First-principles data

the gas-phase ion-pair formation e⁻ + SnMeF2 → SnMeF⁺ + F⁻ + e⁻ was studied in B2GP-PLYP-D3(BJ)//ωB97X-D3(BJ) (remark: not checked against measurements), where its thermochemical threshold energy at 0 K equals 8.78 eV.
Within ωB97M-V//ωB97X-D3(BJ), the gas-phase ion-pair formation e⁻ + FeCpCl(CO) → FeCl(CO)⁺ + Cp⁻ + e⁻ (remark: not checked against measurements; a ground state's spin is unsure) is found to have a thermochemical threshold energy at 0 K of 8.81 eV.
the gas-phase ion-pair formation e⁻ + GeH3(SMe) → GeH2(SMe)⁺ + H⁻ + e⁻ was studied in ωB97M-V//ωB97X-D3(BJ) (remark: not checked against measurements), where its thermochemical threshold energy at 0 K equals 9.63 eV.
the reaction PBr2(g) + e⁻ → PBr⁺(g) + Br⁻(g) + e⁻ was studied in CCSD(T)//ωB97X-D3(BJ) (remark: not checked against measurements), where its thermochemical threshold energy at 0 K equals 8.28 eV.
the gas-phase dissociative electron attachment e⁻ + IrCp(CO)(NMe3) → Ir(CO)(NMe3) + Cp⁻ was studied in ωB97M-V//ωB97X-D3(BJ) (remark: not checked against measurements), where its thermochemical threshold energy at 0 K equals 1.24 eV.
gas-phase negative ion formation via e⁻ + WF5Cl → WF5⁻ + Cl was studied in r²SCAN-D4//ωB97X-D3(BJ) (remark: not checked against measurements), where its thermochemical threshold energy at 0 K equals 1.54 eV.
S⁻ formation from gas-phase AsS by electron attachment with loss of atomic As was studied in ωB97M-V//ωB97X-D3(BJ) (remark: not checked against measurements), where its thermochemical threshold energy at 0 K equals 1.85 eV.
Within ωB97M-V//ωB97X-D3(BJ), the gas-phase dissociative electron attachment e⁻ + Ru(EtCp)Et(CO)2 → Ru(EtCp)(CO)2⁻ + C2H5 (remark: not checked against measurements) is found to have a thermochemical threshold energy at 0 K of 0.51 eV.
the gas-phase dissociative electron attachment e⁻ + Nb(OMe)3 → Nb(OMe)2 + OCH3⁻ was studied in r²SCAN-D4//ωB97X-D3(BJ) (remark: not checked against measurements), where its thermochemical threshold energy at 0 K equals 2.37 eV.
Within PBE0-D3(BJ)//ωB97X-D3(BJ), the gas-phase dissociative ionization e⁻ + Si(CH2SiMe3)(OMe)3 → Si(OMe)3 + CH2SiMe3⁺ (rearranged) + 2 e⁻ (remark: not checked against measurements) is found to have a thermochemical threshold energy at 0 K of 10.45 eV.
Within B2GP-PLYP-D3(BJ)//ωB97X-D3(BJ), the gas-phase dissociative electron attachment e⁻ + GeMe3(CF3) → GeMe2(CF3) + CH3⁻ (remark: not checked against measurements) is found to have a thermochemical threshold energy at 0 K of 3.50 eV.
the gas-phase dissociative electron attachment e⁻ + MoCp(CO)2 → MoCp(CO)⁻ + CO was studied in ωB97M-V//ωB97X-D3(BJ) (remark: not checked against measurements; a ground state's spin is unsure), where its thermochemical threshold energy at 0 K equals 1.17 eV.
Within ωB97M-V//ωB97X-D3(BJ), the gas-phase dissociative electron attachment e⁻ + AlH2(nPr) → AlH(nPr)⁻ + H (remark: not checked against measurements) is found to have a thermochemical threshold energy at 0 K of 2.60 eV.
Within CCSD(T)//ωB97X-D3(BJ), the gas-phase dissociative electron attachment e⁻ + CH3CF3 → CF3 + CH3⁻ (parent molecule: 1,1,1-trifluoroethane) (remark: not checked against measurements) is found to have a thermochemical threshold energy at 0 K of 4.32 eV.
Within r²SCAN-D4//ωB97X-D3(BJ), the gas-phase ion-pair formation e⁻ + WO2(OEt)2 → WO(OEt)2⁺ + O⁻ + e⁻ (remark: not checked against measurements) is found to have a thermochemical threshold energy at 0 K of 12.61 eV.
Within ωB97M-V//ωB97X-D3(BJ), the gas-phase ion-pair formation e⁻ + IrCp(PH3) → IrCp⁻ + PH3⁺ + e⁻ (remark: not checked against measurements) is found to have a thermochemical threshold energy at 0 K of 11.06 eV.
Within CCSD(T)//ωB97X-D3(BJ), the gas-phase dissociative ionization e⁻ + MoO(OMe) → MoO⁺ + OCH3 + 2 e⁻ (remark: not checked against measurements; some of this molecule's thresholds have a large triples correction; a ground state's spin is unsure) is found to have a thermochemical threshold energy at 0 K of 12.04 eV.
Within r²SCAN-D4//ωB97X-D3(BJ), the gas-phase dissociative electron attachment e⁻ + IrF3Cl → IrF3⁻ + Cl (remark: not checked against measurements; a ground state's spin is unsure) is found to have a thermochemical threshold energy at 0 K of 0.58 eV.
Within B2GP-PLYP-D3(BJ)//ωB97X-D3(BJ), Cl-atom loss on electron ionization of gaseous MoCl3Br (products: MoCl2Br⁺ + Cl + 2 e⁻) (remark: not checked against measurements) is found to have a thermochemical threshold energy at 0 K of 12.24 eV.
the gas-phase ion-pair formation e⁻ + InCl2(NEt2) → InCl2⁻ + NEt2⁺ (rearranged) + e⁻ was studied in ωB97M-V//ωB97X-D3(BJ) (remark: not checked against measurements), where its thermochemical threshold energy at 0 K equals 4.17 eV.
Within B2GP-PLYP-D3(BJ)//ωB97X-D3(BJ), the gas-phase ion-pair formation e⁻ + AsCl2(SMe) → AsCl2⁺ + SMe⁻ + e⁻ (remark: not checked against measurements) is found to have a thermochemical threshold energy at 0 K of 9.36 eV.
Within PBE0-D3(BJ)//ωB97X-D3(BJ), gas-phase negative ion formation via e⁻ + SnClBr → SnCl⁻ + Br (remark: not checked against measurements) is found to have a thermochemical threshold energy at 0 K of 2.02 eV.
the gas-phase dissociative electron attachment e⁻ + CFCl2Br → CFClBr + Cl⁻ was studied in r²SCAN-D4//ωB97X-D3(BJ) (remark: not checked against measurements), where its thermochemical threshold energy at 0 K equals -0.55 eV.
the gas-phase DEA reaction CrO2Br + e⁻ → CrOBr + O⁻ was studied in ωB97M-V//ωB97X-D3(BJ) (remark: not checked against measurements; unsure, as CCSD(T) disagrees; the double hybrid and the other functionals disagree), where its thermochemical threshold energy at 0 K equals 2.70 eV.